DFT results

When CoI2O9 (No. 165) (double counting: following, kelvin: 600) is calculated with PBEsol+DMFT at 600 K, paramagnetic, the DMFT band gap in the paramagnetic phase is 0.3 eV, the largest long-lived local moment along one axis in paramagnetic DMFT is 1.00 μB and the largest equal-time local moment along one axis in DMFT is 1.55 μB.
When FeCo4Al3 (No. 123) is calculated with r2SCAN, the elastic shear modulus is 128 GPa and the E is 315 GPa.
When a (210) slab of WIr (No. 62) is calculated with r2SCAN, the work function φ is 4.85 eV.
When the (12-32) surface of TiCr3Al2 (P-3m1) is calculated with r2SCAN, the surface formation energy is 1.93 J m-2.
We ran r²SCAN+rVV10 on Al(NO3)2F (No. 76) and found that its mean atomic volume is 12.2 Å³ per atom.
We ran r2SCAN on Nb7Ge3 (No. 140) and found that its magnetic moment per atom is 0.00 Bohr magnetons per atom.
We ran r2SCAN on BaCo2C2 (No. 127) and found that its mean atomic volume is 17.5 Å³ per atom.
When zinc-blende AlP (F-43m) is calculated with diffusion Monte Carlo on cohesion (with LDA's fixed nodes, against r²SCAN), the DMC correction to the cohesive energy is -0.03 eV atom⁻¹.
We ran a test of r²SCAN's magnetic order (no splitting calculated) on beta-manganese dioxide (No. 136) and found that its average altermagnetic spin splitting (HSE06) is 0.000 eV.
When CrHfNSe2 (No. 143) is calculated with r²SCAN+rVV10 (remark: the magnetic order is undecided), the highest magnetic moment on any atom is 3.16 μB, the μ_0M_s is 0.40 T, the spin polarization ratio at the Fermi energy (absolute value) is 81 % and the energy of the lowest non-ferromagnetic order relative to the ferromagnetic state is 0.0 meV per magnetic atom.
We ran HSE06 on MgSc2ON2 (No. 11) and found that its calculated minimum vertical gap between the valence and conduction bands is 2.46 eV.
We ran r²SCAN+rVV10 on ScPd2Bi (No. 225) and found that its mean atomic volume is 18.6 Å³ per atom.
When MnMoO(PO4) (C2/c) is calculated with r2SCAN, the highest magnetic moment on any atom is 4.07 μB, the μ_0M_s is 0.24 T and the energy of the lowest non-ferromagnetic order relative to the ferromagnetic state is -237 meV per magnetic atom.
We ran r2SCAN on YMnO3 (P63cm) (remark: the magnetic order is undecided) and found that its highest magnetic moment on any atom is 3.17 μB, its μ_0M_s is 0.25 T and its energy of the lowest non-ferromagnetic order relative to the ferromagnetic state is -39 meV per magnetic atom. Measurements on YMnO3 (P63cm) find an ordered moment of 3 μB (hexagonal P6_3cm, for Mn, approximate value, below Neel temperature, neutron diffraction). Measurements on YMnO3 (hexagonal, P63cm) find a saturation moment per atom of 0.04 μB (in a saturating field, average per Mn over oxygen-deficient strained film on Al2O3 with coexisting ferromagnetic and antiferromagnetic regions, SQUID magnetometry).
We ran optB86b-vdW on Cu5BeTe8Cl8 (No. 72) (remark: the magnetic order is undecided) and found that its highest magnetic moment on any atom is 0.38 μB and its μ_0M_s is 0.02 T.
We ran r2SCAN on the (11-20) surface of alpha-Fe2O3 (R-3c) and found that its surface formation energy is 1.39 J m-2. As measured, Fe2O3 (R-3c) has a mean surface energy of 1.35 J/m² (300 K).
When Nb2MoSi2 (No. 127) (compare: mixture) is calculated with PBEsol, the V_PBEsol is 15.09 Å³ per atom and the PBEsol formation energy is -0.612 eV atom⁻¹.
When TmB18C3 (No. 15) is calculated with r2SCAN, the heat of formation is -0.27 eV atom⁻¹.
We ran r2SCAN on CaCdSe2 (No. 62) and found that its calculated minimum vertical gap between the valence and conduction bands is 1.90 eV.
We ran r2SCAN on tellurite (tellurium dioxide) and found that its ρ is 5.55 g/cm³ and its cohesion energy is 3.71 eV atom⁻¹. Experiment gives it a density of 5.9 g/cm³ (tellurite, specific gravity of mineral). Experiment gives TeO2 (P41212) a cohesive energy of 241.8 kcal/mol.
When Ti3Mn6Al2Ge2 (No. 166) is calculated with PBEsol, the ρ is 6.93 g/cm³, the decomposition energy ΔEd (compound minus competing phases) is 83 meV per atom and the density of states at the Fermi level is 0.85 per eV per atom.
We ran r2SCAN on MnFe2Pd (No. 71) and found that its heat of formation is -0.07 eV atom⁻¹.
We ran r2SCAN on BaLaSbO5 (No. 139) and found that its heat of formation is -2.60 eV atom⁻¹.
When YNi2Au3 (P6/mmm) is calculated with r2SCAN, the heat of formation is -0.30 eV atom⁻¹.